Simulation summary

monoclinic C13H12O4 (P2_1) was studied in r²SCAN + SOC, where its r2SCAN gap with the coupling equals 2.93 eV.